Computed values

crystal & system & method & remark & result \\
\hline
Bi_Sn defect in a free-standing 1T-SnS$_2$ monolayer & - & dielectric-dependent range-separated hybrid r²SCAN & the defect holds the carrier little better than the perfect sheet does; such values missed their lab check & (+2/+1) double donor level above the valence band 0.05 eV; (+2/+1) double donor level below the conduction band 3.53 eV; Fermi-level position of the +2/+1 charge-state transition, with the vacuum level as zero -7.97 eV \\
β-Si3N4(0001) with 6.0 NH2 and 6.0 NH per nm² & band of the symmetric N-H stretch of weakly hydrogen-bonded NH2 bonded to Si (2 modes per cell) at the reacting site before the step N-H* + SiMe3Cl → N-SiMe2Cl* + CH4, 1.5 nm² cell & PBEsol & such values missed their lab check in r2SCAN+rVV10 & ω$_{harm}$ (intensity-weighted mean) 3367 cm⁻¹ \\
threefold-coordinated Si atom with one dangling bond and three Si neighbours, near the interface between HfO$_2$ and Si(001) & 0.7 Å into the Si from interface 2, the lower (001) face of Si against HfO2, total charge 0, reaction: Si• + NH3 → Si-NH2 + H & HISS & one path at one site in one model; the released atom ends up bonded, not free; not checked against measurements & ΔE$_{rxn}$ -0.06 eV \\
non-crystalline GeO$_2$ & reaction Ge-O + H2 → Ge-H + H-O of one molecule with one Ge-O bond, at one typical 1.75 Å bond of the attacked GeO4 unit, leaving O shared by 2 Ge with a bond angle of 132°, molecule adjacent prior to reaction & r²SCAN+rVV10 & a learned potential made the glass & Bader charge on the attacked Ge atom 2.50 e; Bader charge on the leaving O atom -1.26 e; Bader charge on the attacking H atom of the molecule -0.01 e; AIM charge on the hydrogen atom being transferred 0.01 e \\